Calculated properties

r2SCAN gives the coherent twin boundary on (112) in Mo (Im-3m) (under 3% compressive strain along the plane's normal, counting the work against that constant stress) (remark: not checked against measurements) a fault energy of 732 mJ/m². r2SCAN+rVV10 predicts that the reaction P-O + HF → P-F + H-O of one molecule with one P-O bond in Si₃₂P₄O₇₄ model of phosphosilicate glass with one phosphorus atom per eight silicon atoms (at one 1.59 Å bond picked for a low product, with the attacked P bonded to 4 O, and the leaving O to 2 P at an angle of 132° to the bond, before the molecule comes) (remark: the glass is a bond-switching model) has a Bader charge of the attacked P of 3.75 e and a Bader charge of the leaving O of -1.55 e. LC-ωPBE-D3(BJ)/SMD//B3LYP-D4 with no outer waters predicts that the aqueous conversion of [TiO(SO4)(H2O)4] (distorted octahedral, singlet, ligand bound by 1 sulfuryl O) to [Ti(SO4)(OH)2(H2O)3] (octahedral, singlet, ligand bound by 1 sulfuryl O) (balanced by liquid water; ligand, in any protonation state: sulfate) (remark: not checked against measurements) has a standard Gibbs energy change at 25 °C of 5.0 kJ/mol. PBE0-D3(BJ)//ωB97X-D3(BJ) predicts that the gas-phase dissociative ionization e⁻ + B(vinyl)3 → B(vinyl)2⁺ + C2H3 + 2 e⁻ (remark: not checked against measurements) has a thermochemical threshold energy at 0 K of 10.78 eV. r2SCAN+rVV10 gives the reaction Si-H + H2 → Si-H + H2 of one molecule with one Si-H bond in a-SiCN:H with 39 at.% H (modeled as Si₃₆N₂₂C₂₈H₅₄) (Si–H 1.48 Å, one bond taken as typical, target Si bearing 1 H, 1 N and 2 C, outgoing H linked to 1 Si) (remark: the glass is a bond-switching model; an exchange, so it measures only a rearrangement of the glass) a zero-point correction to the reaction energy (from the free gas and the empty glass, with the by-product removed to the gas) of 0.00 eV. r2SCAN+SOC gives ZrCu₂P₂ (P3̄m1, #164) (geometry optimized at the r²SCAN level) a mean Fermi velocity of 6.38 ×10⁵ m/s. r2SCAN+rVV10 gives wurtzite SrO (P63/mmc, stress-free) (remark: not checked against measurements; the wurtzite cell's phonons weren't tested) a mean bond length of Sr of 2.494 Å and an effective coordination number of Sr of 4.9. optB88-vdW//rev-vdW-DF2 gives the reaction C2* → 2 C* on Si-terminated hexagonal MoSi2(10-11) (remark: not checked against measurements) a reaction energy (each species adsorbed separately) of -0.54 eV.